Crystal & Space group & System & Method & Remark & Magnetic moment [μB per atom] & experimental value \\
\hline
Ru2PbSrO6 & Fm-3m, no. 225 & in the SrCaRu2O6 lattice & PBEsol+U & doubtful & 0.3 & - \\
NiKNaF4 & I4mm, no. 107 & ε_biax = -1.2% in the (001) plane & PBE+U & - & 0.3 & - \\
fcc cobalt & - & - & DFT (r2SCAN) & - & 1.8 & saturation moment per atom 1.7 μB (close-packed cubic) \\
manganese telluride & P6_3/mmc, no. 194 & [11-20], [0001] shear strain component = +6.75% & DFT-PBE & - & 0.0 & - \\
La2FeSiO6 & P4/mmm & - & DFT-PBE & - & 0.3 & - \\
Ni5CoFeMn & Pmm2, no. 25 & - & DFT-PBEsol & - & 1.3 & - \\
V2ZrHf2O10 & R3m, no. 160 & - & DFT-PBE & - & 0.1 & - \\
NiMnP & P-62m, no. 189 & - & DFT-PBE & - & 0.8 & - \\